DFT results

r2SCAN+rVV10 predicts that Ti2NbSe6 (C2/m) has a second-order elastic constant C$_{46}$ of 19.4 GPa.
r2SCAN+rVV10 predicts that monoclinic Ga$_2$Te$_2$Se (Cc, no. 9) has a Ga–Se nearest-neighbor distance of 2.48 Å and a Ga–Te nearest-neighbor distance of 2.54 Å.
r²SCAN predicts that orthorhombic Ag$_{14}$AuAl (Amm2, no. 38) has a V/N of 17.1 Å3/atom.
r²SCAN gives cubic Co$_5$AuS$_8$ (F-43m, no. 216) a calculated width of the forbidden gap in the insulating spin sub-band of 0.49 eV.
HSE06 predicts that trigonal PrGeBO$_5$ (P3$_1$, no. 144) (remark: 4f levels left out) has a calculated band-gap energy of 6.04 eV.
r²SCAN predicts that monoclinic Au$_6$AlSn (C2/m, no. 12) has an ε$_2$^inter(0.5 eV) of 92, an ε$_2$^inter(0.75 eV) of 64, an ε$_2$^inter(1 eV) of 54, an ε$_2$^inter(1.25 eV) of 40, an ε$_2$^inter(1.5 eV) of 29 and an ε$_2$^inter(2 eV) of 18.
HSE06 gives monoclinic SbB$_3$O$_6$ (C2, no. 5) a calculated band-gap energy of 5.32 eV.
r²SCAN gives monoclinic magnesium sulfite (MgSO$_3$) (P2$_1$/c, no. 14) a mean Bader charge on magnesium atoms of 1.78 e, a mean Bader charge on sulfur atoms of 2.63 e and a mean Bader charge on oxygen atoms of -1.47 e.
r²SCAN predicts that RbNaNiAs2 (Cmcm) has a Pugh's ratio B/G of 1.56, a longitudinal sound velocity v$_L$ of 3.49 km/s, a transverse elastic wave velocity v$_t$ of 2.05 km/s, a mean acoustic wave velocity of 2.27 km/s, a Θ$_D$ of 234 K and a minimum phonon thermal conductivity of 0.51 W m⁻¹ K⁻¹.
r2SCAN+rVV10 predicts that FrBiMgTe3 (P21/m) has a Bi 6s orbital occupancy per atom of 2.0, a centroid of the occupied Bi 6s PDOS (E$_{VBM}$ = 0) of -10.20 eV, a Bi 6p orbital occupancy per atom of 2.5, a Te 5s orbital occupancy per atom of 1.9, a centroid of the occupied Te 5s PDOS (E$_{VBM}$ = 0) of -10.03 eV and a Te 5p orbital occupancy per atom of 4.9.
r²SCAN predicts that U2CoC2H (Immm) has a Drude plasma frequency of 2.81 eV, an RMS Fermi velocity of 2.16 ×10⁵ m/s, a ρ·λ of 17.8 ×10⁻¹⁶ Ω m², an ω$_p$,min of 1.47 eV, an ω$_p$,max of 3.69 eV and a ρλ product along the best axis of 11.3 ×10⁻¹⁶ Ω m².
r²SCAN predicts that orthorhombic YbPtAl (Pnma, no. 62) has a bulk resistivity times mean free path along the axis where the product is largest of 37.2 ×10⁻¹⁶ Ω m².
r2SCAN+U predicts that triclinic Bi$_{25}$FeO$_{39}$ (P1, no. 1) has a Fe atomic magnetic moment μ(Fe) of 3.76 Bohr magnetons.
r²SCAN gives orthorhombic VBeH (Cmcm, no. 63) a heat of formation of -0.25 eV per atom.
r²SCAN gives tetragonal Mg$_3$ZrIr$_4$ (P4/mmm, no. 123) a Zr 4d orbital occupancy per atom of 3.1, a centre of gravity of the occupied Zr 4d states with respect to the Fermi energy of -3.02 eV, an Ir 5d orbital occupancy per atom of 8.4 and a centre of gravity of the occupied Ir 5d states with respect to the Fermi energy of -2.33 eV.
r2SCAN+U predicts that orthorhombic K$_3$PuSi$_2$O$_7$ (Cmcm, no. 63) has a Si–O nearest-neighbor distance of 1.62 Å, a Pu–O nearest-neighbor distance of 2.36 Å and a K–O nearest-neighbor distance of 2.75 Å.